monoclinic C4 Nb2 Ta2 Ti1 (Cm) by r2SCAN meta-GGA → average bond length from Nb to its 5 closest atoms 2.213 Å, average bond length from Ta to its 5 closest atoms 2.205 Å